Computed values

YbBe₈As₂P₄ (Immm) by DFT-r2SCAN -> volumetric mass density 3.98 g/cm³, decomposition energy ΔEd (compound minus competing phases) 49 meV per atom, atomization energy per atom 3.87 eV/atom
KCuS (Cmcm) by r²SCAN+rVV10 -> volumetric mass density 2.82 g/cm³, decomposition energy ΔEd (compound minus competing phases) 12 meV per atom, atomization energy per atom 3.56 eV/atom
PbHgO₃ (R-3c) by DFT-r2SCAN -> volumetric mass density 10.72 g/cm³, decomposition energy ΔEd (compound minus competing phases) 34 meV per atom, atomization energy per atom 3.03 eV/atom, density of states at the Fermi energy 0.05 per eV per atom
Ba₂ZrTiO₆ (Fm-3m) by DFT-r2SCAN -> volumetric mass density 6.16 g/cm³, atomization energy per atom 6.65 eV/atom
KNiO₂ (P2₁2₁2₁) by r²SCAN+U -> volumetric mass density 3.64 g/cm³
ErScZr₂Ru₄ (P4/mmm) by DFT-r2SCAN -> volumetric mass density 9.57 g/cm³, decomposition energy ΔEd (compound minus competing phases) 17 meV per atom, density of states at the Fermi energy 0.38 per eV per atom
ZnZrTa2O8 (P-1) by DFT-r2SCAN -> volumetric mass density 8.42 g/cm³, atomization energy per atom 6.78 eV/atom
YCuC (P4₂/mmc) by MS2 -> volumetric mass density 5.80 g/cm³, density of states at the Fermi energy 0.14 per eV per atom
InAlF4 (Pnma) by DFT-r2SCAN -> volumetric mass density 4.44 g/cm³, decomposition energy ΔEd (compound minus competing phases) 15 meV per atom, atomization energy per atom 4.76 eV/atom
CuAu3Ga2Al2Te8 (P2/m) by DFT-r2SCAN -> volumetric mass density 6.37 g/cm³, decomposition energy ΔEd (compound minus competing phases) 37 meV per atom, atomization energy per atom 3.14 eV/atom
Dy₁₂Pb₃SnB₄ (Im-3m) by DFT-r2SCAN -> volumetric mass density 9.00 g/cm³, decomposition energy ΔEd (compound minus competing phases) 40 meV per atom, density of states at the Fermi energy 0.25 per eV per atom
LiCaSn (P-6m2) by DFT-r2SCAN -> volumetric mass density 3.67 g/cm³, decomposition energy ΔEd (compound minus competing phases) -4 meV per atom, density of states at the Fermi energy 0.35 per eV per atom
Ag₂BiNi₂(AsO₄)₃ (I4₁/acd) by r²SCAN+U -> volumetric mass density 6.55 g/cm³, decomposition energy ΔEd (compound minus competing phases) 31 meV per atom
LiCu3Bi8Te2 (P3m1) by r²SCAN+rVV10 -> volumetric mass density 8.66 g/cm³, decomposition energy ΔEd (compound minus competing phases) 94 meV per atom, atomization energy per atom 2.90 eV/atom, density of states at the Fermi energy 0.093 per eV per atom
CaMgAl₄C₄ (P2/m) by DFT-r2SCAN -> volumetric mass density 2.99 g/cm³, decomposition energy ΔEd (compound minus competing phases) 17 meV per atom, atomization energy per atom 5.12 eV/atom
LaPaO4 (R-3m) by DFT-r2SCAN -> volumetric mass density 8.48 g/cm³, decomposition energy ΔEd (compound minus competing phases) -139 meV per atom, atomization energy per atom 7.60 eV/atom
covellite CuS by DFT-r2SCAN -> volumetric mass density 4.73 g/cm³, decomposition energy ΔEd (compound minus competing phases) 8 meV per atom, atomization energy per atom 3.71 eV/atom, density of states at the Fermi energy 0.28 per eV per atom; vs measured: density 4.7 g/cm³ (covellite, specific gravity), cohesive energy 668 kJ/mol (heats of formation)
CoSn (P6/mmm) by DFT-r2SCAN -> volumetric mass density 8.62 g/cm³, atomization energy per atom 3.94 eV/atom, density of states at the Fermi energy 0.507 per eV per atom
Ta₃Si₂N₆ (R-3m) by r²SCAN+D4 -> volumetric mass density 9.80 g/cm³, decomposition energy ΔEd (compound minus competing phases) 142 meV per atom, density of states at the Fermi energy 0.28 per eV per atom
NbRu₃C (Pm-3m) by DFT-r2SCAN -> volumetric mass density 10.36 g/cm³, atomization energy per atom 6.64 eV/atom, density of states at the Fermi energy 0.701 per eV per atom
CaY₃Te₃I₂ (P3m1) by r²SCAN+rVV10 -> volumetric mass density 5.37 g/cm³, decomposition energy ΔEd (compound minus competing phases) 34 meV per atom, atomization energy per atom 4.49 eV/atom, density of states at the Fermi energy 0.33 per eV per atom
SbTe₄ (C2/m) by rev-vdW-DF2 -> volumetric mass density 6.48 g/cm³, decomposition energy ΔEd (compound minus competing phases) 53 meV per atom, density of states at the Fermi energy 0.48 per eV per atom
ScWC₂ (R-3m) by DFT-r2SCAN -> volumetric mass density 9.46 g/cm³, atomization energy per atom 7.28 eV/atom, density of states at the Fermi energy 0.401 per eV per atom
Sc₂SbTe (R-3m) by DFT-r2SCAN -> volumetric mass density 5.51 g/cm³, decomposition energy ΔEd (compound minus competing phases) 35 meV per atom, density of states at the Fermi energy 0.53 per eV per atom
K2PdPt3S6 (R-3m) by optB86b-vdW -> volumetric mass density 5.88 g/cm³, decomposition energy ΔEd (compound minus competing phases) 25 meV per atom
Bi₂SiTe₄ (R-3m) by r²SCAN+rVV10 -> volumetric mass density 7.13 g/cm³, decomposition energy ΔEd (compound minus competing phases) 130 meV per atom, atomization energy per atom 2.95 eV/atom
Tl₃InSb₂Te₂Se₄ (P-3m1) by DFT-r2SCAN -> volumetric mass density 7.11 g/cm³, decomposition energy ΔEd (compound minus competing phases) 29 meV per atom, atomization energy per atom 2.78 eV/atom
kesterite Ag₂ZnSiSe₄ by DFT-r2SCAN -> volumetric mass density 5.38 g/cm³, decomposition energy ΔEd (compound minus competing phases) 6 meV per atom, atomization energy per atom 3.22 eV/atom
Cs₈O (I4/m) by DFT-r2SCAN -> volumetric mass density 1.95 g/cm³, decomposition energy ΔEd (compound minus competing phases) 87 meV per atom, atomization energy per atom 1.24 eV/atom, density of states at the Fermi energy 0.79 per eV per atom
WFeSi (F-43m) by r²SCAN+rVV10 -> volumetric mass density 10.68 g/cm³, decomposition energy ΔEd (compound minus competing phases) 119 meV per atom, atomization energy per atom 6.21 eV/atom
Sr₃Ca₆Sn₂GeS₁₂ (Pmm2) by r²SCAN+rVV10 -> volumetric mass density 3.44 g/cm³, decomposition energy ΔEd (compound minus competing phases) 53 meV per atom, atomization energy per atom 4.73 eV/atom
HfB₄ (P4/mbm) by DFT-PBEsol -> volumetric mass density 8.10 g/cm³, decomposition energy ΔEd (compound minus competing phases) 357 meV per atom, density of states at the Fermi energy 0.19 per eV per atom